{"formula": "decomposition of chemisorbed or physisorbed CHOH to surface-bound HCO and H on Al/Ir-terminated IrAl(110)", "xc": "rev-vdW-DF2", "remark": "this method missed its lab check", "E_TS − E_IS, with the adsorbed reactant as initial state [eV]": 0.38}
{"formula": "formation of Al(CH₃CH(CH₂)CH₃)(Me-amd)* and CH₃CH(CH₂)CH₃* from the surface-bound amidinate complex Al(CH₃CH(CH₂)CH₃)2(Me-amd) on the Al/Rh-terminated (110) facet of RhAl", "case": "Me-amd: N,N'-dimethylacetamidinate", "xc": "optB88-vdW//rev-vdW-DF2", "remark": "the same calculation in rev-vdW-DF2 missed its lab check", "E_TS − E_IS, with the adsorbed reactant as initial state [eV]": 0.39, "energy of the activated complex relative to the reactant in the gas phase [eV]": -1.70}
{"formula": "reaction Al(acac)(CH3)2* → Al(acac)(CH3)* + CH3* on Al/Co-terminated CoAl(110)", "case": "acac: acetylacetonate", "xc": "RPBE//rev-vdW-DF2", "remark": "the program warned about an electronic state; the reactant is unbound in this method, so this means little", "E_TS − E_IS, with the adsorbed reactant as initial state [eV]": 0.19}
{"formula": "surface decomposition of SiClI₃* to SiI₃* + Cl* on the Si termination of TiSi₂(111) in the C54 phase", "xc": "optB88-vdW//rev-vdW-DF2", "remark": "the same calculation in rev-vdW-DF2 missed its lab check; only an estimate, as no saddle converged", "E_TS − E_IS, with the adsorbed reactant as initial state [eV]": 0.40, "energy of the activated complex relative to the reactant in the gas phase [eV]": -0.41}
{"formula": "the reaction cyclo[CH2CH2CH2CH2CH]* → cyclo[CH2CH2CH2CHCH]* + H* on Ru/Si-terminated CsCl-type RuSi(110)", "xc": "optB88-vdW//rev-vdW-DF2", "remark": "the same calculation in rev-vdW-DF2 missed its lab check", "E_TS − E_IS, with the adsorbed reactant as initial state [eV]": 0.80}
{"formula": "elementary step CHNH₂* + * → CHNH* + H* on CoSi₂(111) with Si termination", "xc": "rev-vdW-DF2", "remark": "this method missed its lab check", "E_TS − E_IS, with the adsorbed reactant as initial state [eV]": 0.98}
{"formula": "reaction of adsorbed Mo(NH₃)Cl₄ to form adsorbed Mo(HCl)(NH₂)Cl₃ at the molybdenum/nitrogen-terminated (001) face of beta-phase Mo₂N", "xc": "rev-vdW-DF2", "remark": "this method missed its lab check", "E_TS − E_IS, with the adsorbed reactant as initial state [eV]": 1.37}
{"formula": "the reaction SiH2Cl* → SiHCl* + H* on Si-terminated Mo5Si3(110)", "xc": "rev-vdW-DF2", "remark": "this method missed its lab check", "E_TS − E_IS, with the adsorbed reactant as initial state [eV]": 0.76}